DFT results

Q: What does HSE give for a S substitutional in diamond cubic silicon (charge +1, spin 1/2, about Td symmetry, nucleus: Si with 4 Si at 2.35 to 2.36 Å, 4.5 Å from the atom with the most spin, mean of 6 alike) (remark: the isotropic part lacks core polarization)?
A: The eigenvalue of A(²⁹Si) closest to zero is -3.02 MHz, the ²⁹Si principal hyperfine coupling constant (intermediate in magnitude) is -3.26 MHz and the silicon-29 hyperfine interaction along the principal axis of strongest coupling is -3.27 MHz.

Task: estimate the HSE result for Sc on the Si site adjacent to antisite Si on the C sublattice in 4H-silicon carbide (4H polytype, charge 0, spin 1/2, on the quasi-cubic site of C and the quasi-cubic site of Si, about C3v symmetry, nucleus: Si with 3 Si at 2.17 to 2.18 Å and 1 Sc at 2.53 Å, part of the defect and with the most spin) (remark: the isotropic part lacks core polarization).
Answer: eigenvalue of A(²⁹Si) closest to zero -66.8 MHz, ²⁹Si principal hyperfine coupling constant (intermediate in magnitude) -66.8 MHz and silicon-29 hyperfine interaction along the principal axis of strongest coupling -266 MHz